DFT results

Task: estimate the ωB97M-V//ωB97X-D3(BJ) result for gaseous c-C3F6 (name: hexafluorocyclopropane).
Answer: F 2p AO contribution to the ionized MO (vertical ionization) 51 %, C 2p AO contribution to the ionized MO (vertical ionization) 37 %, C 2s AO contribution to the ionized MO (vertical ionization) 7 %, fraction of the vertically ionized orbital outside the occupied free-atom shells 5 % and r_rms (ionized orbital, vertical ionization) 1.6 Å

Q: What does ωB97M-V//ωB97X-D3(BJ) give for gaseous SrF2 (name: strontium difluoride)?
A: The F 2p AO contribution to the ionized MO (vertical ionization) is 95 % and the r_rms (ionized orbital, vertical ionization) is 2.1 Å.

Task: estimate the ωB97M-V//ωB97X-D3(BJ) result for gaseous Hf(CF3)(OMe)3 (name: trimethoxo(trifluoromethyl)hafnium).
Answer: F 2p AO contribution to the ionized MO (vertical ionization) 36 %, C 2p AO contribution to the ionized MO (vertical ionization) 24 %, C 2s AO contribution to the ionized MO (vertical ionization) 12 %, Hf 5d AO contribution to the ionized MO (vertical ionization) 9 %, O 2p AO contribution to the ionized MO (vertical ionization) 8 % and fraction of the vertically ionized orbital outside the occupied free-atom shells 5 %

Task: estimate the ωB97M-V//ωB97X-D3(BJ) result for gaseous ClF3 (name: chlorine trifluoride).
Answer: F 2p AO contribution to the ionized MO (vertical ionization) 52 %, Cl 3p AO contribution to the ionized MO (vertical ionization) 48 % and r_rms (ionized orbital, vertical ionization) 1.5 Å

Q: What does ωB97M-V//ωB97X-D3(BJ) give for gaseous AgF2 (name: silver difluoride)?
A: The F 2p AO contribution to the ionized MO (vertical ionization) is 80 %, the Ag 4d AO contribution to the ionized MO (vertical ionization) is 19 % and the r_rms (ionized orbital, vertical ionization) is 1.9 Å.

Task: estimate the ωB97M-V//ωB97X-D3(BJ) result for gaseous RuO3F2 (name: difluorotrioxoruthenium) (remark: spin-contaminated).
Answer: F 2p AO contribution to the ionized MO (vertical ionization) 54 %, O 2p AO contribution to the ionized MO (vertical ionization) 25 %, Ru 4d AO contribution to the ionized MO (vertical ionization) 19 % and r_rms (ionized orbital, vertical ionization) 1.7 Å

Task: estimate the ωB97M-V//ωB97X-D3(BJ) result for gaseous TaF5(OH2) (name: aquapentafluorotantalum).
Answer: F 2p AO contribution to the ionized MO (vertical ionization) 91 %, O 2p AO contribution to the ionized MO (vertical ionization) 9 % and r_rms (ionized orbital, vertical ionization) 1.9 Å

Q: What does ωB97M-V//ωB97X-D3(BJ) give for gaseous TaF5(NCMe) (name: (acetonitrile)pentafluorotantalum)?
A: The F 2p AO contribution to the ionized MO (vertical ionization) is 85 %, the N 2p AO contribution to the ionized MO (vertical ionization) is 7 %, the C 2p AO contribution to the ionized MO (vertical ionization) is 5 % and the r_rms (ionized orbital, vertical ionization) is 2.1 Å.

Task: estimate the ωB97M-V//ωB97X-D3(BJ) result for gaseous CrOF4 (name: tetrafluorooxochromium).
Answer: F 2p AO contribution to the ionized MO (vertical ionization) 99 % and r_rms (ionized orbital, vertical ionization) 1.6 Å

Task: estimate the ωB97M-V//ωB97X-D3(BJ) result for gaseous CdF2 (name: cadmium difluoride).
Answer: F 2p AO contribution to the ionized MO (vertical ionization) 94 %, Cd 4d AO contribution to the ionized MO (vertical ionization) 5 % and r_rms (ionized orbital, vertical ionization) 2.0 Å

Task: estimate the ωB97M-V//ωB97X-D3(BJ) result for gaseous Ga(CF3)3 (name: tris(trifluoromethyl)gallium).
Answer: F 2p AO contribution to the ionized MO (vertical ionization) 43 %, C 2p AO contribution to the ionized MO (vertical ionization) 25 %, Ga 4p AO contribution to the ionized MO (vertical ionization) 15 %, C 2s AO contribution to the ionized MO (vertical ionization) 11 %, fraction of the vertically ionized orbital outside the occupied free-atom shells 6 % and r_rms (ionized orbital, vertical ionization) 2.1 Å

Task: estimate the ωB97M-V//ωB97X-D3(BJ) result for gaseous ZrF4 (name: zirconium tetrafluoride).
Answer: F 2p AO contribution to the ionized MO (vertical ionization) 99 % and r_rms (ionized orbital, vertical ionization) 1.9 Å

Task: estimate the ωB97M-V//ωB97X-D3(BJ) result for gaseous B(CF3)3 (name: tris(trifluoromethyl)borane).
Answer: F 2p AO contribution to the ionized MO (vertical ionization) 55 %, B 2p AO contribution to the ionized MO (vertical ionization) 21 %, C 2p AO contribution to the ionized MO (vertical ionization) 15 %, C 2s AO contribution to the ionized MO (vertical ionization) 5 %, fraction of the vertically ionized orbital outside the occupied free-atom shells 4 % and r_rms (ionized orbital, vertical ionization) 2.0 Å

Task: estimate the ωB97M-V//ωB97X-D3(BJ) result for gaseous CH2FCF3 (name: 1,1,1,2-tetrafluoroethane).
Answer: F 2p AO contribution to the ionized MO (vertical ionization) 62 %, C 2p AO contribution to the ionized MO (vertical ionization) 25 %, H 1s AO contribution to the ionized MO (vertical ionization) 7 % and r_rms (ionized orbital, vertical ionization) 1.6 Å

Q: What does ωB97M-V//ωB97X-D3(BJ) give for gaseous GeF4 (name: germanium tetrafluoride)?
A: The F 2p AO contribution to the ionized MO (vertical ionization) is 100 % and the r_rms (ionized orbital, vertical ionization) is 1.8 Å.

Q: What does ωB97M-V//ωB97X-D3(BJ) give for gaseous BF3(OH2) (name: aquatrifluoroboron)?
A: The F 2p AO contribution to the ionized MO (vertical ionization) is 75 %, the O 2p AO contribution to the ionized MO (vertical ionization) is 25 % and the r_rms (ionized orbital, vertical ionization) is 1.6 Å.